Calculated properties

lanthanum scandium indium oxide LaScIn<sub>2</sub>O<sub>6</sub> (space group R-3, #148) by SevenNet-l3i5 (machine-learned potential) → B<sub>0</sub> 114 GPa
CaGe<sub>4</sub>O<sub>9</sub> (space group C2, #5), (010) plane strained biaxially by -0.5% by DFT (r2SCAN) → computed minimum direct band gap 4.043 eV
Ta-Nb-Os-Rh compound TaNb<sub>2</sub>Os<sub>3</sub>Rh<sub>6</sub> (space group C2/m, #12) by hybrid DFT (HSE06) → N(E) within ~0.4 eV of E<sub>F</sub> 0.493 states/eV per atom, formation energy referenced to the P4/mmm phases of TaOsRh<sub>2</sub> and NbOsRh<sub>2</sub> 0.007 meV atom⁻¹
Mg<sub>4</sub>Si<sub>3</sub>GeN<sub>8</sub> (space group P1, #1), ε_[010] = +2.4%, uniaxial by DFT (r2SCAN) → ΔE vs. the undeformed cell 4.873 meV atom⁻¹, longitudinal stress in uniaxial tension (+) or compression (−) 6.053 GPa
tantalum vanadium tungsten carbide TaV<sub>2</sub>W<sub>3</sub>C<sub>3</sub> (space group P3m1, #156) by rSCAN → N(E) within ~0.2 eV of E<sub>F</sub> 0.385 states/eV per atom
Al<sub>5</sub>P<sub>2</sub>As<sub>2</sub>N (space group R3m, #160) by PET-OMat-S (machine-learned potential) → Voigt–Reuss–Hill shear modulus 31.46 GPa, polycrystalline Young's modulus (Hill) 83.66 GPa, single-crystal elastic constant C11 115.8 GPa, single-crystal elastic constant C12 74.64 GPa, single-crystal elastic constant C13 44.49 GPa, single-crystal elastic constant C33 181.5 GPa
Mg-Y-Sc compound Mg<sub>2</sub>Y<sub>3</sub>Sc (space group P4/mmm, #123) by hybrid DFT (HSE06) → enthalpy of formation -0.08 eV per atom
Ti-Ag compound Ti<sub>3</sub>Ag (space group Pm-3n, #223), (001) plane strained biaxially by -1% by OFR2 → computed electronic band gap 0.00 eV
TaMoW6 (space group P4/mmm) by DFT (PBEsol) (remark: doubtful: the k-mesh, or the interpolation on it, may be too coarse) → N(E) within ~0.2 eV of E<sub>F</sub> 0.388 states/eV per atom
CdSiP<sub>2</sub> (space group I-42d, #122), ε_[100] = +1%, uniaxial by DD-PBE0 → computed minimum direct band gap 1.866 eV [measured: unstrained CdSiP2 (chalcopyrite, I-42d): smallest direct gap 2.75 eV (300 K, electroreflectance)]
ordered AlP<sub>0.5</sub>Sb<sub>0.5</sub> (space group R3m, #160), (10-10) plane strained biaxially by -3% by PET-OMAD-S+D3(BJ) (machine-learned potential) → mean atomic volume 22.9 Å³ per atom
Rh2Sn3Ge (space group Fmm2) by DFT (PBEsol) → B<sub>0</sub> 131 GPa
BiScSeTe<sub>2</sub> (space group R-3m, #166) by rVV10 → enthalpy of formation -0.77 eV per atom
sodium yttrium ruthenium hydride NaYRuH<sub>6</sub> (space group F-43m, #216) by N12 → B<sub>0</sub> 71 GPa
strontium zirconium oxide SrZrO<sub>3</sub> (space group Pnma, #62), (001) plane strained biaxially by +1% by DFT (r2SCAN) → lowest zone-center optical phonon frequency (negative if imaginary) 93.53 cm⁻¹, average ε<sub>∞</sub> 4.246, mean long-wavelength refractive index 2.061
Ca<sub>2</sub>NH (space group R-3m, #166) by hybrid DFT (HSE06) → computed electronic band gap 2.94 eV
LaPt3Ga4 (space group P4/mmm) by PET-OMAD-S (machine-learned potential) → mean atomic volume 18.6 Å³ per atom
Zr-Ag-Al compound Zr<sub>2</sub>AgAl (space group P4/mmm, #123), ε_[110] = +1%, uniaxial by hybrid DFT (HSE06) → mean magnitude of the group velocity on the Fermi surface 4.229 10⁵ m/s, ΔE vs. the undeformed cell 0.394 meV atom⁻¹, longitudinal stress in uniaxial tension (+) or compression (−) 0.922 GPa
yttrium zinc silicide YZnSi (space group I4<sub>1</sub>md, #109) by DFT (PBEsol) → B<sub>0</sub> 96 GPa
AlB2-type HfB2 (space group P6/mmm), +2.25% biaxial strain in the (10-10) plane, other dimensions held by DFT (PBEsol) → N(E) within ~0.2 eV of E<sub>F</sub> 0.097 states/eV per atom, ΔE vs. the undeformed cell 19.65 meV atom⁻¹, mean in-plane stress (negative in compression) 13.82 GPa
Fe2CoPtNi2 (space group P4mm), -2.4% biaxial strain in the (110) plane, other dimensions held by mTASK → computed electronic band gap 0.00 eV
NaHCl2 (space group Pnnm) by DFT (LDA) → computed electronic band gap 5.76 eV
Sc<sub>2</sub>SbAsO<sub>6</sub> (space group R3m, #160) by hybrid DFT (HSE06) → computed minimum direct band gap 5.268 eV
CsPSSe<sub>2</sub> (space group Immm, #71), ε_[100] = +0.8%, uniaxial by r2SCAN+SOC → ΔE vs. the undeformed cell 0.168 meV atom⁻¹, longitudinal stress in uniaxial tension (+) or compression (−) 0.194 GPa